Within HISS, an O vacancy with added H near the Al2O3/As-terminated In0.5Ga0.5As(001) interface (in amorphous Al2O3, 2.8 Å from interface 1, where the upper (001) face of In0.5Ga0.5As, terminated by As, meets Al2O3) (remark: one site in one model; a metastable level in HSE06; includes a wider rearrangement of the stack; the same calculation in HSE06 missed its lab check) is found to have a 0/-1 trap level above the In0.5Ga0.5As valence band edge of 0.33 eV.